First-principles data

With r2SCAN, we obtain for antipolar orthorhombic (Pbca) ZrO$_{2}$ co-doped with 3.12 cat.% Si and 3.12 cat.% Sn (stress-free, one quasi-random Zr30SiSnO64 cell) (remark: not checked against measurements) a shortest edge length of the pseudo-cubic unit cell of 5.034 Å, a second-longest pseudocubic lattice parameter of 5.096 Å and a largest of the three pseudocubic cell lengths of 5.248 Å.
With PBEsol, we obtain for strontium-doped Hf$_{0.5}$Zr$_{0.5}$O$_{2}$ in the polar Pca2_1 phase, Sr on 3.12% of cation sites with compensating V_O on 1.56% of O sites (clamped to the polar phase's (001) plane at +3% biaxial strain, in its own lowest orientation, one quasi-random Zr16Hf15SrO63 cell) (remark: not checked against measurements) a shortest edge length of the pseudo-cubic unit cell of 4.953 Å, a second-longest pseudocubic lattice parameter of 5.191 Å and a largest of the three pseudocubic cell lengths of 5.410 Å.
Calculations on Tb-doped m-Hf$_{0.5}$Zr$_{0.5}$O$_{2}$ (P21/c), 6.25 cat% Tb, with 1.56% compensating O vacancies (stress-free, one quasi-random Hf15Zr15Tb2O63 cell) with r2SCAN (remark: not checked against measurements) yield a shortest edge length of the pseudo-cubic unit cell of 5.171 Å, a second-longest pseudocubic lattice parameter of 5.212 Å and a largest of the three pseudocubic cell lengths of 5.341 Å.
With PBEsol, we obtain for (V, N)-codoped ZrO$_{2}$ in the antipolar Pbca structure (12.5% cation and 6.25% anion substitution, respectively) (stress-free, one quasi-random Zr28V4O60N4 cell) (remark: not checked against measurements) a shortest edge length of the pseudo-cubic unit cell of 4.980 Å, a second-longest pseudocubic lattice parameter of 5.046 Å and a largest of the three pseudocubic cell lengths of 5.207 Å.
With PBEsol, we obtain for non-polar orthorhombic (Pbcn) HfO2 with Se on 1.56% of the anion sites (stress-free, Hf32O63Se cell) (remark: not checked against measurements) a shortest edge length of the pseudo-cubic unit cell of 4.930 Å, a second-longest pseudocubic lattice parameter of 5.213 Å and a largest of the three pseudocubic cell lengths of 5.727 Å.
Calculations on polar orthorhombic HfO$_{2}$ with Ti substituting for 6.25% of the cations (clamped to the polar phase's (111) plane at -2% biaxial strain, in its own lowest orientation, one quasi-random Hf30Ti2O64 cell) with PBEsol (remark: not checked against measurements) yield a shortest edge length of the pseudo-cubic unit cell of 4.970 Å, a second-longest pseudocubic lattice parameter of 4.986 Å and a largest of the three pseudocubic cell lengths of 5.172 Å.
With r2SCAN, we obtain for antipolar orthorhombic (Pbca) Hf0.5Zr0.5O2 with Ba on 3.12% of the cation sites and compensating vacancies on 1.56% of the O sites (clamped to the polar phase's (111) plane at -1% biaxial strain, in its own lowest orientation, one quasi-random Zr16Hf15BaO63 cell) (remark: not checked against measurements) a shortest edge length of the pseudo-cubic unit cell of 5.024 Å, a second-longest pseudocubic lattice parameter of 5.099 Å and a largest of the three pseudocubic cell lengths of 5.259 Å.
Calculations on polar orthorhombic (Pca21) ZrO2 with Ca on 6.25% of the cation sites and compensating vacancies on 3.12% of the O sites (clamped to the polar phase's (001) plane at +2% biaxial strain, in its own lowest orientation, one quasi-random Zr30Ca2O62 cell) with PBEsol (remark: not checked against measurements) yield a shortest edge length of the pseudo-cubic unit cell of 5.021 Å, a second-longest pseudocubic lattice parameter of 5.180 Å and a largest of the three pseudocubic cell lengths of 5.310 Å.
With r2SCAN+rVV10, we obtain for antipolar Pbca-HfO$_{2}$ with 6.25% of the host cations replaced by gadolinium and 1.56% of the oxygen sites left vacant to compensate (clamped to the polar phase's (111) plane at +3% biaxial strain, in its own lowest orientation, one quasi-random Hf30Gd2O63 cell) (remark: not checked against measurements) a shortest edge length of the pseudo-cubic unit cell of 5.117 Å, a second-longest pseudocubic lattice parameter of 5.131 Å and a largest of the three pseudocubic cell lengths of 5.288 Å.
Calculations on antipolar orthorhombic (Pbca) ZrO2 with Sc on 12.5% of the cation sites and W on 6.25% of the cation sites (stress-free, one quasi-random Zr26Sc4W2O64 cell) with LDA (remark: not checked against measurements) yield a shortest edge length of the pseudo-cubic unit cell of 4.965 Å, a second-longest pseudocubic lattice parameter of 5.013 Å and a largest of the three pseudocubic cell lengths of 5.188 Å.
With r2SCAN, we obtain for Hf$_{0.5}$Zr$_{0.5}$O$_{2}$:Si,Ce (6.25 and 6.25 cat%, respectively) in the monoclinic P21/c phase (stress-free, one quasi-random Hf14Zr14Si2Ce2O64 cell) (remark: not checked against measurements; the monoclinic phase is strongly distorted) a shortest edge length of the pseudo-cubic unit cell of 5.148 Å, a second-longest pseudocubic lattice parameter of 5.151 Å and a largest of the three pseudocubic cell lengths of 5.391 Å.
With LDA, we obtain for antipolar orthorhombic (Pbca) ZrO2 with Mg on 3.12% of the cation sites and Nb on 6.25% of the cation sites (stress-free, one quasi-random Zr29Nb2MgO64 cell) (remark: not checked against measurements) a shortest edge length of the pseudo-cubic unit cell of 4.971 Å, a second-longest pseudocubic lattice parameter of 5.020 Å and a largest of the three pseudocubic cell lengths of 5.197 Å.
With LDA, we obtain for antipolar Pbca-Hf$_{0.25}$Zr$_{0.75}$O$_{2}$ with 6.25% of the host cations replaced by gallium and 1.56% of the oxygen sites left vacant to compensate (stress-free, one quasi-random Zr23Hf7Ga2O63 cell) (remark: not checked against measurements) a shortest edge length of the pseudo-cubic unit cell of 4.970 Å, a second-longest pseudocubic lattice parameter of 5.024 Å and a largest of the three pseudocubic cell lengths of 5.181 Å.
Calculations on Al-doped m-ZrO$_{2}$ (P21/c), 12.5 cat% Al, with 3.12% compensating O vacancies (clamped to the polar phase's (111) plane at +2% biaxial strain, in its own lowest orientation, one quasi-random Zr28Al4O62 cell) with r2SCAN+rVV10 (remark: not checked against measurements) yield a shortest edge length of the pseudo-cubic unit cell of 4.928 Å, a second-longest pseudocubic lattice parameter of 5.116 Å and a largest of the three pseudocubic cell lengths of 5.331 Å.
Calculations on non-polar orthorhombic (Pbcn) Hf0.5Zr0.5O2 with Al on 12.5% of the cation sites and Mo on 6.25% of the cation sites (stress-free, one quasi-random Hf13Zr13Al4Mo2O64 cell) with r2SCAN (remark: not checked against measurements) yield a shortest edge length of the pseudo-cubic unit cell of 4.878 Å, a second-longest pseudocubic lattice parameter of 5.145 Å and a largest of the three pseudocubic cell lengths of 5.665 Å.
With LDA, we obtain for Al,Gd-codoped m-HfO$_{2}$ (P21/c), 6.25% Al and 6.25% Gd per cation site, compensating V_O on 3.12% of O sites (stress-free, one quasi-random Hf28Al2Gd2O62 cell) (remark: not checked against measurements) a shortest edge length of the pseudo-cubic unit cell of 5.084 Å, a second-longest pseudocubic lattice parameter of 5.094 Å and a largest of the three pseudocubic cell lengths of 5.271 Å.
With r2SCAN+rVV10, we obtain for tetragonal (P42/nmc) HfO2 with Sn on 6.25% of the cation sites (clamped to the polar phase's (001) plane at 0% biaxial strain, in its own lowest orientation, one quasi-random Hf30Sn2O64 cell) (remark: not checked against measurements; the tetragonal cell is distorted, and is tetragonal only on average) a shortest edge length of the pseudo-cubic unit cell of 5.015 Å, a second-longest pseudocubic lattice parameter of 5.081 Å and a largest of the three pseudocubic cell lengths of 5.235 Å.
Calculations on antipolar orthorhombic (Pbca) ZrO2 with S on 1.56% of the anion sites (stress-free, Zr32O63S cell) with r2SCAN (remark: not checked against measurements) yield a shortest edge length of the pseudo-cubic unit cell of 5.064 Å, a second-longest pseudocubic lattice parameter of 5.108 Å and a largest of the three pseudocubic cell lengths of 5.289 Å.
With LDA, we obtain for Hf$_{0.5}$Zr$_{0.5}$O$_{2}$:Y,P (6.25 and 6.25 cat%, respectively) in the monoclinic P21/c phase (stress-free, one quasi-random Hf14Zr14Y2P2O64 cell) (remark: not checked against measurements) a shortest edge length of the pseudo-cubic unit cell of 5.112 Å, a second-longest pseudocubic lattice parameter of 5.136 Å and a largest of the three pseudocubic cell lengths of 5.304 Å.